Computed values

* NaYNi4Si2 in P-6m2: PET-OMat-S (machine-learned potential) single-crystal elastic constant C44 17.51 GPa, Poisson's ratio from the Hill-averaged bulk and shear moduli 0.262, vL (polycrystal) 4.642 km s⁻¹, aggregate shear-wave velocity VS 2.637 km s⁻¹, ΘD (elastic) 342.1 K
* Mn2FePtZn4 in Pmmm, under uniaxial strain of +2% in the [100] direction: DFT-r2SCAN DOS within ~0.2 eV of EF 0.406 states/eV per atom, degree of spin polarisation around EF -31.13 %, maximum site-projected spin moment 3.804 μB, strain energy Es 1.722 meV/atom, axial stress under uniaxial loading (tensile positive) 1.882 GPa